## trigonal Ca2LaN2 (0001) surface (P-3m1, no. 164)
r²SCAN+rVV10 results
surface energy γ: 0.5 J/m²

## monoclinic LiIn3GaP3TeS (010) surface (C2, no. 5)
r²SCAN+rVV10 results
surface energy γ: 0.5 J/m²

## V7SbO20 (P1), (100) surface
r²SCAN+rVV10 results
surface energy γ: 0.6 J/m²

## Zr2Ru6B (Fm-3m), (311) surface
PBEsol results
surface energy γ: 2.9 J/m²

## ScMnCo4Al2 (R-3m), (01-15) surface
r²SCAN results
surface energy γ: 2.2 J/m²

## trigonal Li4Au2Te3 (01-11) surface (P-3m1, no. 164)
r²SCAN+D4 results
remark: perhaps lowered by a distortion
surface energy γ: 0.2 J/m²

## tetragonal Ga2GeS (110) surface (I-42d, no. 122)
r²SCAN results
surface energy γ: 0.7 J/m²

## orthorhombic LaIrO3 (121) surface (Pnma, no. 62)
r²SCAN results
surface energy γ: 1.6 J/m²

## tetragonal CaZn9Si2 (001) surface (I41/amd, no. 141)
r²SCAN results
surface energy γ: 0.6 J/m²

## La2W2O9 (I213), (110) surface
r²SCAN results
surface energy γ: 0.7 J/m²

## tetragonal Pd2S (101) surface (P42/nnm, no. 134)
r²SCAN results
surface energy γ: 0.1 J/m²

## tetragonal Ta5SiSb2 (101) surface (I4/mcm, no. 140)
r²SCAN+rVV10 results
surface energy γ: 1.8 J/m²

## double perovskite Cs2InSbCl6 (311) surface
r²SCAN+rVV10 results
surface energy γ: 0.2 J/m²

## NaHgAsS4 (I-4), (103) surface
r²SCAN+rVV10 results
surface energy γ: 0.4 J/m²

## monoclinic Cd5P2I4 (22-1) surface (Cm, no. 8)
r²SCAN+rVV10 results
surface energy γ: 0.4 J/m²

## L12 ZrIr3 (110) surface
r²SCAN+rVV10 results
surface energy γ: 3.3 J/m²